Calculated properties

AgBiFe2O6(O2) (P1) | DFT-r2SCAN | net moment: 0.17 μB/atom
InGaZnO4 (P2/m), nitrogen-fluorine pair (N_O–F_i), ordered alloy phase | PBE0 (remark: N_O–F_i(+1) can rearrange into a lower defect; the host may rearrange around N_O–F_i(+1); N_O–F_i(0) can rearrange into a lower defect; the host may rearrange around N_O–F_i(0); N_O–F_i can rearrange into a lower defect) | transition level above valence band (+1/0): 2.23 eV
K2AgAs3Se6 (P2_1/c), tin incorporated on the arsenic sublattice, on the 4e position, fractional coordinates 0.39, 0.17, 0.51 | r²SCAN+rVV10 with HSE06 band edges | emission width at 300 K (electron capture at charge 0): 0.28 eV
takedaite (Ca3(BO3)2), (0001)-oriented surface, BO3 termination above 3 Ca | DFT-r2SCAN | outer atoms move out from slab middle (O): -0.12 Å | outer atoms move out from slab middle (B): -0.10 Å
zircon-type ZrSiO4, lanthanum-phosphorus pair (La_Zr–P_Si) | DFT-HSE06 (remark: some electrons of P_Si(-3) may be the host's own) | binding energy (positive if they attract) (Fermi level at the host's own trapped electron's level): -0.18 eV
diamond cubic Si, carbon-chromium pair (C_Si–Cr_i) | DFT-HSE06 | binding energy (positive if they attract) (Fermi level at the valence band's top): -0.21 eV | binding energy (positive if they attract) (Fermi level at mid-gap): -0.21 eV | binding energy (positive if they attract) (Fermi level at the conduction band's bottom): 0.33 eV | binding energy (positive if they attract) (between neutral defects): 0.32 eV
Ba2VO4 (P2_1/c) | r²SCAN+U | nearest neighbours (V–O): 1.77 Å | nearest neighbours (Ba–O): 2.59 Å
Gd2S3-type Y2O3, magnesium incorporated on the yttrium sublattice, 4c site (0.18, 0.25, 0.2), most favorable growth conditions for this defect | r²SCAN with HSE06 band edges | formation energy with Fermi level at valence band top (charge +1): 1.69 eV | formation energy with Fermi level at valence band top (charge 0): 2.19 eV | formation energy with Fermi level at valence band top (charge -1): 2.98 eV
Cr2O3 (R-3c), (01-12)-oriented surface, O termination above Cr | r²SCAN+U | moment within spheres of topmost atoms (Cr): 2.35 μB
CuGaSeS (I212121), F on S's site, in the growth that favours it most | r²SCAN with HSE06 band edges | formation energy with Fermi level in mid gap: 1.53 eV
TiCoNiIr (Pmmm), (001)-oriented surface, CoNi termination above TiIr | DFT-r2SCAN | work function: 4.22 eV
CuC4ONH7Cl (C2/m), (010) surface, ending in 2 H over Cl | r²SCAN+rVV10 | outer atoms move out from slab middle (H): 0.04 Å
hexagonal GeSb2Te4, neutral antimony vacancy, under antimony-rich conditions | r²SCAN+rVV10 | unrelaxed formation energy: 1.00 eV
Hf5Al2C3 (R-3m), (10-11)-oriented surface, Al termination above Hf, Hf, C, C and Hf | DFT-r2SCAN | work function: 3.81 eV
GeNb3S6 (P63/mcm), neutral Ge vacancy, Ge-rich | DFT-r2SCAN | unrelaxed formation energy: 0.44 eV | change of net moment: 0.0 μB
LaH2I (P-3m1) | r²SCAN+rVV10 | layer electron affinity: 3.77 eV | layer thickness between outermost nuclei: 7.91 Å | layer strain when freed: 0.0 % | layer spacing in the crystal: 11.39 Å | shortest contact between layers: 4.21 Å